crystal	space group	theory	remark	energy of mixing from CaNi4O8 and CaNi4S8 in the R-3m structure [meV/atom]
CaNi4S4O4	C2/m	HSE03	doubtful: the cell and its end members may not have kept one structure	32.21